DFT results

r2SCAN+rVV10 run on AgBiS2 (space group Pnma) finished: shear modulus = 9 GPa, Young's modulus = 26 GPa
r²SCAN run on Ac4Be3O9 (space group P212121) finished: shear modulus = 31 GPa, Young's modulus = 81 GPa
GGA-PBEsol run on Ti29S30 (space group Cm) finished: shear modulus = 107 GPa, Young's modulus = 258 GPa
r2SCAN+rVV10 run on TlRhO2(OH)2 (space group P21) finished: shear modulus = 58 GPa, Young's modulus = 154 GPa
r2SCAN+rVV10 run on Be2SnSiAs4 (space group P2221) finished: shear modulus = 53 GPa, Young's modulus = 130 GPa
r²SCAN run on Zn5Sb4O15 (space group P3c1) finished: shear modulus = 76 GPa, Young's modulus = 201 GPa
r2SCAN+rVV10 run on FeW4(N3)23NF (space group P1) finished: shear modulus = 6 GPa, Young's modulus = 16 GPa
r²SCAN run on ordered ZnSe0.5S0.5 (space group R3m) finished: shear modulus = 33 GPa, Young's modulus = 85 GPa
r²SCAN run on NaHf2Be3 (space group R-3m) finished: shear modulus = 25 GPa, Young's modulus = 61 GPa
r²SCAN run on Tc5CoGe2 (space group Amm2) finished: shear modulus = 48 GPa, Young's modulus = 135 GPa
r²SCAN run on Fe6Ni7Al14 (space group R-3) finished: shear modulus = 104 GPa, Young's modulus = 246 GPa
r²SCAN run on Y3Zr3CoSn2 (space group P-62m) finished: shear modulus = 43 GPa, Young's modulus = 109 GPa